First-principles data

According to PBEsol, Sc3TaO7 (space group C2221) (remark: without LO-TO splitting) has a highest-frequency Γ mode without LO–TO splitting of 928 cm-1. At the PBEsol level, C (space group Fd-3m) (+3% biaxial strain in the (110) plane, other dimensions held) (remark: without LO-TO splitting) shows a highest-frequency Γ mode without LO–TO splitting of 1273 cm-1. Experiment gives unstrained C (diamond, Fd-3m) a highest zone-centre phonon of 1332 cm⁻¹ (single crystal, Raman). At the PBEsol level, Cs2Na2Mg4As3P (space group I4mm) (remark: without LO-TO splitting) shows a highest-frequency Γ mode without LO–TO splitting of 348 cm-1. According to PBEsol, GeSiO4 (space group I41md) (-2% uniaxial strain along [110]) (remark: without LO-TO splitting) has a highest-frequency Γ mode without LO–TO splitting of 887 cm-1.